{"formula": "Mg6GaSn", "sg": "P4/mmm", "case": "neutral gallium-on-magnesium antisite (next to 4 Ga and 8 Mg), periodic cell with 32 atoms", "xc": "r2SCAN meta-GGA", "average outward relaxation of the first-neighbor shell around the defect [angstrom]": -0.031, "maximum host-atom displacement [angstrom]": 0.084}
{"formula": "WRuCo2", "sg": "P4/mmm", "case": "neutral W-on-Ru antisite, 32-atom cell", "xc": "r2SCAN meta-GGA", "average outward relaxation of the first-neighbor shell around the defect [angstrom]": 0.015, "maximum host-atom displacement [angstrom]": 0.051}
{"formula": "ordered In0.8Al0.2P0.8Sb0.2", "sg": "Cm", "case": "neutral vacant indium site (site 2 of 4), periodic cell with 30 atoms", "xc": "r2SCAN meta-GGA", "average outward relaxation of the first-neighbor shell around the defect [angstrom]": -0.168, "maximum host-atom displacement [angstrom]": 0.323}
{"formula": "Hf3Fe8Ga", "sg": "Cm", "case": "neutral vacant iron site (site 3 of 4), periodic cell with 36 atoms", "xc": "r2SCAN meta-GGA", "average outward relaxation of the first-neighbor shell around the defect [angstrom]": -0.060, "maximum host-atom displacement [angstrom]": 0.117}
{"formula": "TaW3S7Se", "sg": "Pm", "case": "neutral S vacancy (site 6 of 7), 24-atom cell", "xc": "r²SCAN+D3(BJ)", "average outward relaxation of the first-neighbor shell around the defect [angstrom]": -0.035, "maximum host-atom displacement [angstrom]": 0.043}
{"formula": "ordered Mg0.25Zn0.75S0.25Se0.75", "sg": "P3m1", "case": "neutral vacant zinc site (next to 4 Se), periodic cell with 32 atoms", "xc": "r2SCAN meta-GGA", "average outward relaxation of the first-neighbor shell around the defect [angstrom]": -0.065, "maximum host-atom displacement [angstrom]": 0.201}
{"formula": "YRuZn4", "sg": "F-43m", "case": "neutral vacant yttrium site, periodic cell with 24 atoms", "xc": "r2SCAN meta-GGA", "average outward relaxation of the first-neighbor shell around the defect [angstrom]": -0.032, "maximum host-atom displacement [angstrom]": 0.121}
{"formula": "HfRh6SiP3", "sg": "P-6", "case": "neutral Rh vacancy (11-fold site), 33-atom cell", "xc": "r2SCAN meta-GGA", "average outward relaxation of the first-neighbor shell around the defect [angstrom]": -0.047, "maximum host-atom displacement [angstrom]": 0.613}
{"formula": "cubic CuRh2O4", "case": "neutral vacant copper site, periodic cell with 28 atoms", "xc": "r2SCAN meta-GGA", "average outward relaxation of the first-neighbor shell around the defect [angstrom]": 0.133, "maximum host-atom displacement [angstrom]": 0.134}
{"formula": "In5GaAs3Sb3", "sg": "Cm", "case": "neutral As-on-In antisite (site 2 of 5), 36-atom cell", "xc": "DFT (PBEsol)", "average outward relaxation of the first-neighbor shell around the defect [angstrom]": -0.032, "maximum host-atom displacement [angstrom]": 0.075}
{"formula": "Fe5Pt4Pd", "sg": "C2/m", "case": "neutral platinum-on-iron antisite (site 2 of 3), periodic cell with 30 atoms", "xc": "DFT (PBEsol)", "average outward relaxation of the first-neighbor shell around the defect [angstrom]": 0.029, "maximum host-atom displacement [angstrom]": 0.063}
{"formula": "ordered In0.125Ga0.25Al0.625N", "sg": "P-4m2", "case": "neutral gallium-on-aluminum antisite (site 2 of 2), periodic cell with 32 atoms", "xc": "HSE06 hybrid DFT", "average outward relaxation of the first-neighbor shell around the defect [angstrom]": 0.049, "maximum host-atom displacement [angstrom]": 0.049}